Calculations on the (100) surface of W2CoPt in I4/mmm (7.5 Å film) with MACE-MPA-0 (machine-learned potential) yield an E_surf of 2.78 J m⁻².
Calculations on the (11-20) facet of ordered AlAs0.5Sb0.5 in P3m1 (8.3 Å slab) with vdW-DF3-opt1 (remark: doubtful: it includes the strain energy of another functional's geometry) yield an E_surf of 0.65 J m⁻².
With DFT-r2SCAN, we obtain for the (110) surface of Ru2CoCuAl4 in P4mm (10.5 Å film) (remark: doubtful: it includes the strain energy of another functional's geometry) an E_surf of 2.03 J m⁻².
Calculations on the (110) facet of Nb5Pt4Cu in P4/mmm (7.9 Å slab) with DFT-r2SCAN yield an E_surf of 2.44 J m⁻².
With DFT-r2SCAN, we obtain for the (11-20) facet of LaYS2 in R-3m (7.9 Å slab) an E_surf of 1.14 J m⁻².
With MACE-MPA-0 (machine-learned potential), we obtain for the (110) facet of TiNiAg in I4mm (8.9 Å slab) an E_surf of 1.40 J m⁻².
With DFT-PBEsol, we obtain for the (010) facet of Zr2Pt2Ga in C2/c (5.6 Å slab) an E_surf of 1.86 J m⁻².
Calculations on the (010) facet of FeSb2 in Pnnm (9.6 Å slab) with DFT-PBEsol yield an E_surf of 1.21 J m⁻².
With MACE-MPA-0 (machine-learned potential), we obtain for the (001) facet of Zr6N2O in Pnnm (19.5 Å slab) an E_surf of 1.98 J m⁻².
Calculations on the (100) surface of AgInS2 in Pna21 (10.5 Å film) with DFT-r2SCAN yield an E_surf of 0.44 J m⁻².
With PET-OMat-S (machine-learned potential), we obtain for the (001) facet of perovskite YbVO3 (10.3 Å slab) an E_surf of 1.50 J m⁻².
Calculations on the (10-10) facet of MnHfSb2 in P-3m1 (13.7 Å slab) with PET-OMat-S (machine-learned potential) yield an E_surf of 0.88 J m⁻².
Calculations on the (100) facet of LaPd2Sb2 in P4/nmm (9.3 Å slab) with DFT-PBEsol yield an E_surf of 0.88 J m⁻².
Calculations on the (110) surface of SnSSe in F-43m (9.4 Å film) with r²SCAN+D3(BJ) (remark: doubtful: it includes the strain energy of another functional's geometry) yield an E_surf of 0.60 J m⁻².
Calculations on the (100) facet of SrAg5In in I-4m2 (3.6 Å slab) with BEEF-vdW (remark: doubtful: it includes the strain energy of another functional's geometry) yield an E_surf of 0.67 J m⁻².
Calculations on the (110) surface of GaAlNP in Pmc21 (15.2 Å film) with DFT-HSE06 yield an E_surf of 0.72 J m⁻².
Calculations on the (10-11) facet of TiAl in R-3m (10.0 Å slab) with DFT-r2SCAN yield an E_surf of 1.53 J m⁻².
With PET-OMat-S (machine-learned potential), we obtain for the (100) facet of Hf2TaSi2 in P4/mbm (6.8 Å slab) an E_surf of 2.51 J m⁻².
With DFT-PBEsol, we obtain for the (10-11) facet of Pt4Cu in R-3m (7.1 Å slab) an E_surf of 2.18 J m⁻².
With PET-MAD-S 1.6 (machine-learned potential), we obtain for the (001) facet of Hf5Ru6Sn in Immm (13.6 Å slab) an E_surf of 2.83 J m⁻².
With DFT-PBEsol, we obtain for the (110) facet of Gd2AgZn in P4/mmm (10.1 Å slab) an E_surf of 1.10 J m⁻².
Calculations on the (10-11) facet of CeTi2O6 in P-31m (13.0 Å slab) with SevenNet-l3i5 (machine-learned potential) yield an E_surf of 0.61 J m⁻².
Calculations on the (001) facet of SrZnCl4 in I41/a (14.3 Å slab) with DFT-r2SCAN yield an E_surf of 0.25 J m⁻².
With DFT-r2SCAN, we obtain for the (100) facet of ScZr2Co in Pnma (15.4 Å slab) an E_surf of 1.85 J m⁻².